| crystal | system | method | remark | adsorption energy for molecular (undissociated) adsorption, negative if favourable [eV] |
|---|---|---|---|---|
| bare W(110) | bis(tert-butylimido)bis(dimethylamido)molybdenum adsorbed on a full inhibitor layer of butanal (bound by butanal → C4H7O* + ½ H2; 4.0 per nm²), less one molecule per cell,, 1.48 nm² cell | optB88-vdW//r2SCAN+rVV10 | not checked against measurements | -1.27 |
| H/O/TiN(111) with a full O layer on the next-layer N sites and an H:O ratio of 1:3, H sitting on O | butanethiol adsorbed, simulation cell cross-section 0.93 nm² | RPBE//r2SCAN+rVV10 | not checked against measurements | 0.12 |
| amorphous Ta$_2$O$_5$ with 4.7×10¹⁴ OH/cm² | H2O adsorbed on a full inhibitor layer of acetic acid (bound by AcOH + OH* → C2H3O2* + H2O; 3.9 per nm²), simulation cell cross-section 1.27 nm² | r2SCAN+rVV10 | this method missed its lab check on layers' densities and losses; includes a rearrangement of the surface; one patch of a glass that a learned potential made; the reference surface relaxed to a lower form; the slab has a lower form | -1.09 |
| bare Co(0001) | MoCl5 adsorbed, 0.84 nm² cell | r2SCAN+rVV10 | the adsorbed molecule has a nearly broken bond | -4.72 |